Computed values

r2SCAN+rVV10 predicts that SrZnO2(001) [Pnma] with a Ba2ZrO4(110) [I4/mmm] overlayer has a work of separation of 1.65 J m⁻², a closest atomic contact across the interface of 2.17 Å and an interface dipole of -0.57 eV.
r2SCAN meta-GGA gives S in place of Ge or Si at the interface of Ti5Si3(0001) on Si0.5Ge0.5(111) (0.63×10¹⁴ per cm²) (remark: another sort of site lies lower; the contact is strongly strained; an idealized interface; this method failed its lab check) an E(solute at interface) − E(solute in bulk Si0.5Ge0.5) of -3.65 eV and an E(solute at interface) − E(solute in bulk Ti5Si3) of -1.52 eV.
r2SCAN+rVV10 gives PbS(100) [Fm-3m] with an InBr(010) [Cmcm] overlayer a work of separation of 0.36 J m⁻², a closest atomic contact across the interface of 3.25 Å and an interface dipole of 0.15 eV.
r2SCAN+rVV10 with HSE06 band edges predicts that a film of LaAlO3(01-12) [R-3c] on SrCO3(101) [Pnma] has a valence band offset Ev(LaAlO3) − Ev(SrCO3) of 1.46 eV and a conduction band offset Ec(LaAlO3) − Ec(SrCO3) of 0.30 eV.
r2SCAN+rVV10 with HSE06 band edges gives the SrTl(110) [Pm-3m]/LiB3O5(100) [Pna2_1] interface (remark: this method failed a lab check: a barrier's change between two metals on one substrate) an n-type Schottky barrier of 2.67 eV and a p-type Schottky barrier of 5.75 eV.
r2SCAN+rVV10 gives HoTl(100) [Pm-3m] with a HfC(100) [Fm-3m] overlayer a work of separation of 2.62 J m⁻², a closest atomic contact across the interface of 2.40 Å and a ΔΦ (HfC relative to HoTl) of 0.64 eV.
r2SCAN+rVV10 gives InAs(100) [F-43m] with a Pt2Si(100) [I4/mmm] overlayer (remark: this method failed a lab check: work of separation) a work of separation of 1.96 J m⁻².
r2SCAN+rVV10 predicts that In(101) on RuO2(100) (rutile structure) has a metal–substrate distance of 0.93 Å.
r2SCAN meta-GGA predicts that the Cu(Si) alloy at 800 K has a grain-boundary segregation free energy ΔG_seg of -0.407 eV, a GB segregation energy at the energetically preferred site of -0.515 eV and a volume change per solute atom of 0.768 Å^3.
r2SCAN+rVV10 with HSE06 band edges predicts that a film of Bi2O2Se(112) [I4/mmm] on BaO2(110) [I4/mmm] has a valence band offset Ev(Bi2O2Se) − Ev(BaO2) of 0.53 eV.
dielectric-dependent PBE0 gives amorphous Zn0.9Al0.1O0.76N0.19 on Si (remark: a learned potential made the glass; this method failed its lab check) a calculated Eg of the dielectric of 2.456 eV.
HSE06 + SOC gives the Ge/Si1−xGex (x = 0.46875) heterojunction on a (110) Si0.125Ge0.875 substrate a conduction band offset Ec(Si0.53125Ge0.46875) − Ec(Ge) of -0.143 eV, a valence band offset Ev(Ge) − Ev(Si0.53125Ge0.46875) of 0.389 eV, a calculated band gap Eg of Ge of 0.676 eV and a calculated band gap Eg of Si0.53125Ge0.46875 of 0.922 eV.